DFT results

With rVV10, we obtain for W2HfS2Se4 (P3m1) (remark: without LO-TO splitting) an ω_max(Γ) of 332 cm^-1. With PET-OMAD-S (machine-learned potential), we obtain for Ti2Te (P63/mmc) (remark: without LO-TO splitting) an ω_max(Γ) of 328 cm^-1. Calculations on VW3Se4Te4 (Pmm2) with r²SCAN+rVV10 (remark: without LO-TO splitting) yield an ω_max(Γ) of 316 cm^-1. Calculations on MoNAs (C2/m) with PBEsol (remark: without LO-TO splitting) yield an ω_max(Γ) of 544 cm^-1. With PBEsol, we obtain for RbK3Br4 (Cmmm) (remark: without LO-TO splitting) an ω_max(Γ) of 134 cm^-1. With r2SCAN, we obtain for IrRh3 (Pm-3m) (under uniaxial strain of +3% in the [001] direction, other dimensions fixed) (remark: without LO-TO splitting) an ω_max(Γ) of 212 cm^-1. With r2SCAN, we obtain for In2Ga3N4Sb (Cm) (remark: without LO-TO splitting) an ω_max(Γ) of 619 cm^-1. Calculations on BiYb2Te (R-3m) with r2SCAN (remark: doubtful: it relaxed to a cell whose proportions differ from the given one's by over 8%; without LO-TO splitting) yield an ω_max(Γ) of 122 cm^-1. Calculations on NiCuAl (Amm2) with SevenNet-l3i5 (machine-learned potential) (remark: without LO-TO splitting) yield an ω_max(Γ) of 405 cm^-1. Calculations on RbCd4P2As (R-3m) (+1.5% biaxial strain in the (0001) plane) with BEEF-vdW (remark: without LO-TO splitting) yield an ω_max(Γ) of 255 cm^-1. Calculations on HfAuCu4 (F-43m) with MACE-MPA-0 (machine-learned potential) (remark: without LO-TO splitting) yield an ω_max(Γ) of 301 cm^-1. Calculations on NiMo (Pmma) (applied [001]–[100] shear of +2.25%) with r2SCAN (remark: without LO-TO splitting) yield an ω_max(Γ) of 258 cm^-1. Calculations on BiYO4 (C2/c) with PET-OMat-S (machine-learned potential) (remark: without LO-TO splitting) yield an ω_max(Γ) of 593 cm^-1. Calculations on SrBa2Cl6 (P-62m) with r2SCAN (remark: without LO-TO splitting) yield an ω_max(Γ) of 229 cm^-1. With LDA, we obtain for CdSiBi2 (I-42d) (uniaxially strained by -2% along [100]) (remark: without LO-TO splitting) an ω_max(Γ) of 307 cm^-1. With HSE12s, we obtain for SnCd2SiAs4 (I-42m) (remark: without LO-TO splitting) an ω_max(Γ) of 405 cm^-1.